Calculated properties

Ba2ZnBiP (P21/m, No. 11)
functional: HSE06 with spin–orbit coupling
undoped Seebeck coefficient (best conducting, 300 K): 838 μV/K
undoped Seebeck coefficient (second, 300 K): -198 μV/K

K3Ce3TiS8 (R-3m, No. 166)
functional: hybrid DFT (HSE06)
computed least direct gap: 2.11 eV

V2CoPt6 (Fmmm, No. 69)
functional: r2SCAN with spin–orbit coupling
magnetic anisotropy constant: 4.31 MJ/m³
magnetic anisotropy energy: 1.2 meV per magnetic atom

WIr (P4/mmm, No. 123)
functional: DFT (r2SCAN)
field gradient Vzz (Ir): -5.33 ×10²¹ V/m²
field gradient's asymmetry (Ir): 0.00
quadrupole coupling size (Ir): 105 MHz
highest NQR line (Ir): 52.6 MHz